First-principles data

[r2SCAN+rVV10] Fe_3 on Si(111):CH3, one CH3 per outermost Si atom, lowest form found, unreacted with the surface (remark: this method missed its lab check; may include a change of the surface itself; an atom lies within the surface; the lowest form lies wholly beneath the top layer; the flat form isn't level): energy per atom to break the cluster up completely into isolated adatoms on the surface = 0.15 eV, E_detach (one atom to an isolated adatom) = 0.24 eV
[rev-vdW-DF2] adsorbed Au6 cluster on an α-cristobalite SiO2(101) slab with areal densities of 2.4 nm⁻² for OSi(CH3)3 and 2.4 nm⁻² for OH, lowest form found, unreacted with the surface (remark: the same calculation in r2SCAN+rVV10 missed its lab check; may include a change of the surface itself; an atom lies within the surface; includes the cost of raising sunken adatoms to the surface): energy per atom to break the cluster up completely into isolated adatoms on the surface = 1.71 eV, E_detach (one atom to an isolated adatom) = 2.89 eV